Simulation summary

DD-RSH-CAM with spin-orbit coupling gives scheelite-type YVO4 a theoretical DD-RSH-CAM minimum direct gap minus fundamental gap of 0.00 eV.

DFT-r2SCAN predicts that La6Fe9Al4As (I4/mcm) (remark: the magnetic order is undecided) has a maximum magnetic moment on an individual atom of 2.75 μ_B, a μ_0M of 0.00 T, an absolute value of the spin polarization at E_F of 0.00 % and a magnetic energy difference ΔE = E_other − E_FM (lowest-energy other order) of -2 meV per magnetic atom.

DFT-HSE06 predicts that Ag2InGaTe2Se2 (C2) has a theoretical E_g^dir of 1.12 eV.

r2SCAN+rVV10 predicts that Cu2CdGeTeS3 (Cm) has a mass density of 5.18 g cm⁻³, a signed distance to the hull of all other phases (positive above) of 40 meV atom⁻¹ and an E_coh per atom of 3.57 eV/atom.

r2SCAN+rVV10 gives TlCuHfSe3 (Pnma) a G of 22 GPa and a Young's modulus E of 55 GPa.

DFT-HSE06 gives In5P3Te3 (Pmm2) a theoretical band gap E_g of 0.30 eV.

r2SCAN+U+rVV10 predicts that MgMo2O4 (Fd-3m) has a smallest principal effective mass of holes of 2.47 mₑ, an effective hole mass m_h* along the direction of largest mass of 2.47 mₑ, an absolute VBM offset between spin channels of 0.00 eV and an energy separation between the highest and second-highest valence bands at the VBM k-point of 0.22 eV.

DFT-r2SCAN gives the Pt2B(10-11) surface (P63/mmc) a specific surface energy of 1.26 J/m2.